r²SCAN predicts that an O vacancy with added N near the interface of monoclinic HfO2(001) on amorphous SiO2 (0.8 Å into the monoclinic HfO2 from interface 2) (remark: one site in one model; a metastable level in HSE06; the same calculation in HSE06 missed its lab check) has a CTL (+1/0) relative to the m-HfO2 VBM of 1.77 eV and a CTL (0/-1) relative to the m-HfO2 VBM of 1.74 eV.